Calculated properties

Crystal & Space group & Functional & ΔE$_{f}$ [eV per atom] \\
\hline
KP3 & P1 & DFT-HSE06 & -0.4 \\
Nb-Sn-Bi compound Nb$_{6}$SnBi & Pm$\bar{3}$, #200 & DFT-r2SCAN & -0.1 \\
Ba$_{3}$La$_{2}$Ge$_{2}$Se$_{4}$ & R$\bar{3}$m, #166 & DFT-PBEsol & -1.7 \\
Ta2Ru4ZnSn & P4/mmm & DFT-HSE06 & -0.6 \\
Rb6SnI8 & R-3 & r²SCAN+rVV10 & -1.5 \\
barium niobium sulfide BaNb$_{3}$S$_{6}$ & P$\bar{6}$2m, #189 & DFT-r2SCAN & -1.6 \\
Cu$_{4}$InB$_{6}$Se$_{6}$ & R$\bar{3}$, #148 & r²SCANh & -0.2 \\
Rb-Ba-Bi compound RbBaBi & P4/nmm, #129 & DFT-r2SCAN & -0.8 \\